Crystal	Functional	Remark	per-path rate constant for hopping in the lowest-barrier direction at 25 °C [s⁻¹]	per-path rate constant for hopping in the lowest-barrier direction at 100 °C [s⁻¹]	per-path rate constant for hopping in the lowest-barrier direction at 250 °C [s⁻¹]	per-path rate constant for hopping in the lowest-barrier direction at 400 °C [s⁻¹]
lone Pt atom adsorbed on Al(111) with both in-plane lattice constants expanded by 1.5%	transition-state theory on PBEsol	not checked against measurements; the adatom is metastable, as it's lower once it enters or rearranges the surface; the prefactor is assumed, and may be tenfold off; only a scale, as the barrier is under 3 kT	1.1e+12	2e+12	4.1e+12	6.6e+12
Zn_1 on clean AlN(10-10)	transition-state theory on PBEsol with r²SCAN+rVV10's prefactor	the same calculation in r2SCAN+rVV10 missed its lab check on barriers	2.8e+06	5.1e+07	1.4e+09	9.2e+09